The removal of one surface atom as Ru(g) on clean Ru(0001) surface after uptake of 4.0 I atoms/nm² (0.76 nm² cell) was studied in rev-vdW-DF2//r2SCAN+rVV10 (remark: not checked against measurements; an upper bound), where its removal energy at the easiest site found, with any ligands taken from the surface equals 8.66 eV.
N on O's site near the interface of SiO2 on Si(001) (1.3 Å into the amorphous SiO2 from interface 2, at a site bonded to 2 Si) was studied in DFT-HSE06 (remark: one site in one model; includes a wider rearrangement of the stack; this method missed its lab check), where its effective correlation energy U_eff at charge state 0 equals 0.10 eV.
[Co(NH₂OH)₂(H₂O)₄]^2+ + NH₂OH <=> [Co(NH₂OH)₃(H₂O)₃]^2+ + H₂O (aqueous) (ligand, in any protonation state: hydroxylamine) was studied in ωB97M-V/SMD//B3LYP-D4 with no outer waters (remark: this method missed its lab check; the method's mean absolute error on like measurements is 9.3 log units), where its decadic logarithm of the complexation constant at 25 °C equals 1.8 and its ΔG°_rxn(25 °C) equals -10.4 kJ mol⁻¹.
Within r2SCAN+rVV10 on rescaled r2SCAN geometries, I diffusing interstitially in iridium oxide in P4₂/mnm, No. 136 (remark: not checked against measurements; the small cell strains the interstitial, raising its energy; in at least one functional the barrier is too small to resolve; reaching this path from the most stable site may cost more) is found to have a migration barrier for 3D diffusion without ZPE correction of 1.57 eV and a ZPE-corrected 3D migration barrier (ZPE from r2SCAN) of 1.55 eV.
Within PBEsol on HSE06 geometries, Si_Al–Zr_Al in wurtzite aluminum nitride (charge 0, spin 1, about C1 symmetry, nucleus: Al with 4 N at 1.89 to 1.94 Å, 2.8 Å from the atom with the most spin) (remark: the isotropic part lacks core polarization) is found to have an isotropic component of the aluminum-27 hyperfine interaction of 2.68 MHz and a b(²⁷Al) = (A_∥ − A_iso)/2 of 2.00 MHz.
a shorted capacitor of monoclinic (P21/c) Hf0.5Zr0.5O2 (001) between RuAl(110) electrodes (8 cation planes thick, ordered alloy, clamped to the polar phase's lattice, twofold axis a along the polar phase's long axis, CsCl-type RuAl strained to fit the film, abrupt single-domain model) was studied in LDA on r2SCAN+rVV10 geometries (remark: not checked against measurements), where its ΔE vs. the same capacitor with a polar film equals -23 meV per formula unit and its interfacial and field component of the energy relative to the capacitor with a polar film equals 0.17 J m⁻².
A surface O atom (bonded to 2 Ti, and to Ti of the adsorbate; 1.1 Å below the adsorbate-free surface's top heavy atom) beside the adsorbed product of the step O-TiBr3* + H2O → O-TiBr2(OH)* + HBr (earlier: TiBr4 binds at O-H and loses Br as HBr) on anatase TiO₂(001) hydroxylated to 4.7 terminal OH groups/nm² (coverage 0.78 per nm²) was studied in PBEsol ΔSCF on r2SCAN+rVV10 geometries (remark: its lab check passed, but had no case like this; the real surface's full reconstruction is left out; the product may have lower forms), where its O 1s binding energy (referenced to the vacuum level of the adsorbate-free surface, calibrated to one measured line) equals 535.86 eV and its O 1s binding energy shift relative to the substrate peak equals 0.18 eV.
The reaction O-AlMe(OiPr)* + N2O → O-Al(OMe)(OiPr)* + N2 (oxidant's insertion; following O-H* + AlMe2(OiPr) → O-AlMe(OiPr)* + CH4; the grafted Al is bonded to one O and one OH of the surface) on hydroxylated α-phase Al₂O₃(0001) at 15.3 bridging OH per nm² (1.37 nm² cell) was studied in transition-state theory on rev-vdW-DF2//r2SCAN+rVV10 (remark: not checked against measurements), where its log10 of the reaction rate per free site (s⁻¹) from the gas phase at 1 Torr and 100 °C equals -10.9, its log10 of the reaction rate per free site (s⁻¹) from the gas phase at 1 Torr and 200 °C equals -8.1, its log10 of the reaction rate per free site (s⁻¹) from the gas phase at 1 Torr and 300 °C equals -6.3, its log10 of the reaction rate per free site (s⁻¹) from the gas phase at 1 Torr and 400 °C equals -4.9, its log10(k/s⁻¹) from the adsorbed state at 100 °C equals -5.6 and its log10(k/s⁻¹) from the adsorbed state at 200 °C equals -2.0.
Mg on Hf's site next to a vacancy of O in HfO2 in Pca21 (charge +1, spin 1/2, on the O site with 3 Hf at a mean 2.10 Å, about C1 symmetry, nucleus: Hf with 7 O at 2.04 to 2.24 Å, 2.24 Å from the atom with the most spin) was studied in DFT-HSE06 (remark: this charge is never the stable one; the electron may be partly the host's own; the isotropic part lacks core polarization), where its A_iso(¹⁷⁷Hf) equals -15.7 MHz and its axial part (A∥ − A_iso)/2 of the ¹⁷⁷Hf hyperfine tensor equals -0.59 MHz.
Within PBEsol on r2SCAN geometries, interstitially incorporated Rh in amorphous SrTiO₃ (Fermi level at mid-gap) (remark: not checked against measurements; a learned potential made the glass) is found to have a charge state with the lowest formation energy of 1 e.
heavily thallium-doped 3C-SiC (F-43m, doping concentration 3.0×10²¹ cm⁻³, 6.25% C-site substitution) (periodic array of neutral dopants, at the undoped r2SCAN lattice, no spin-orbit coupling) was studied in DFT-r2SCAN (remark: not checked against measurements), where its doped-to-pristine valence band velocity ratio with band folding removed, at the level reached by one hole per dopant equals 1, its retained unfolding weight (valence band, at the level for 1 hole per dopant) equals 55 %, its valence-band weight on Tl at the depth one hole per dopant would empty the band to equals 0.6 % and its share of the band on the replaced atom before doping, valence band, at the level that one hole per dopant would reach equals 4.5 %.
An In atom (bonded to 5 O; 3.61 Å from the defect) at an O vacancy holding one H (charge +1; as H on metal; the missing O was bonded to 2 Ga; nearest metals Ga at 1.8 Å, Ga at 2.4 Å, Zn at 2.7 Å, Ga at 2.9 Å and Zn at 3.0 Å) in amorphous 1:4:1 indium-gallium-zinc oxide was studied in DFT-r2SCAN (remark: such values missed their lab check, which had only other elements; a learned potential made the glass), where its ¹¹⁵In C_Q equals 137 MHz and its asymmetry parameter of the nuclear quadrupole interaction equals 0.70.